CHGNet 0.3.0 (machine-learned potential) predicts that CuS2O7 [P-1] (at 3 GPa) (remark: doubtful: it relaxed to a cell whose proportions differ from the given one's by over 8%) has a volume of 12.4 Å^3/atom.
HSE gives cubic Ca$_{6}$In$_{2}$O [No. 225] a volume of 27.9 Å^3/atom.
r²SCAN gives Co6NiTi2Si2 [P3m1] a volume of 11.5 Å^3/atom.
SevenNet-l3i5 (machine-learned potential) gives trigonal Ni$_{3}$Cu$_{6}$Sn$_{2}$Bi [No. 156] a volume of 14.8 Å^3/atom.
AM05 gives cubic Co$_{7}$Al [No. 225] an electronic density of states near the Fermi level (within about 0.2 eV) of 1.452 states/eV per atom, a spin polarisation near the Fermi level of -46.85 % and a maximum site-projected spin moment of 1.337 μ_B.
GGA-PBEsol gives Ba5As2OSe [P4/mmm] a volume of 33.9 Å^3/atom.
HLE17 gives monoclinic ZrSeTe [No. 11] (at 4 GPa) an electronic density of states near the Fermi level (within about 0.2 eV) of 0.171 states/eV per atom.
LDA (VWN) predicts that trigonal Zr$_{2}$HfS$_{2}$Se$_{4}$ [No. 156] (+1.5% biaxial strain in the (0001) plane) has a theoretical minimum direct band gap of 0.914 eV.
r2SCAN0 predicts that Cu2MgCl4 [Aem2] (at 0.5 GPa) has a theoretical band gap E$_{g}$ of 3.89 eV.
TM predicts that NbMo4 [C2/m] has an electronic density of states near the Fermi level (within about 0.2 eV) of 0.527 states/eV per atom.
r²SCAN gives monoclinic Cr$_{4}$CP$_{3}$ [No. 5] an a of 8.196 Å, a b of 7.842 Å, a unit-cell edge length c of 5.881 Å, a mass per unit volume of 5.899 g/cm3, a mean distance to the closest neighbouring atom of 2.099 Å and a lattice angle β of the conventional cell of 111.2 degrees.
GGA-PBEsol predicts that rhombohedral Pb$_{3}$SnSe$_{4}$ [No. 166] has a heat of formation of -0.52 eV per atom.
GGA-PBEsol predicts that La3Y2LuO9 [P3m1] (-1.5% biaxial strain in the (10-10) plane) (remark: doubtful) has a hole effective mass (harmonic mean over directions) of 3.628 m_e.
r²SCAN gives hexagonal Ta$_{4}$SnC$_{2}$As [No. 187] an electronic density of states near the Fermi level (within about 0.2 eV) of 0.376 states/eV per atom, a Voigt–Reuss–Hill shear modulus of 98.58 GPa, a polycrystalline Young's modulus (Hill) of 254.4 GPa, a C11 of 304.0 GPa, a C12 of 121.5 GPa and a C13 of 165.7 GPa.
vdW-DF2 gives CoNiGe2Si2 [R3m] (remark: doubtful: it includes the strain energy of another functional's geometry) a heat of formation of 0.16 eV per atom.
r2SCAN+rVV10 predicts that cubic Cs$_{2}$TlCrF$_{6}$ [No. 225] has a net magnetization of 0.30 Bohr magnetons per atom.
WC gives BaSrSn4 [P2/m] an electronic density of states near the Fermi level (within about 0.2 eV) of 0.082 states/eV per atom.
AM05 predicts that tetragonal ordered Sn$_{0.75}$Si$_{0.25}$O$_{2}$ [No. 121] (on the lattice of Zr3SiO8) (remark: doubtful) has a hole effective mass (harmonic mean over directions) of 2.409 m_e.
revPBE0 gives Ag3RuF7 [Cm] a maximum site-projected spin moment of 1.377 μ_B.
r2SCAN+rVV10 gives monoclinic ordered GeSe$_{0.25}$Te$_{0.75}$ [No. 6] (+1.6% uniaxial strain along [100], other dimensions held) a mean distance to the closest neighbouring atom of 2.739 Å, a shortest center-to-vertex distance in the Te coordination polyhedron of 2.795 Å and a distance from tellurium to the furthest atom in its first coordination sphere of 3.300 Å.
r²SCAN gives tetragonal CsRbWO$_{4}$ [No. 82] a heat of formation of -2.30 eV per atom.
DFT-LDA gives rhombohedral KInCl$_{3}$ [No. 148] a bulk modulus B of 23 GPa.
GGA-PBEsol gives Zn2Sc3AlO8 [R-3m] a heat of formation of -2.90 eV per atom.
HISS gives hexagonal SrMg$_{6}$Zn$_{4}$ [No. 187] a volume of 21.8 Å^3/atom.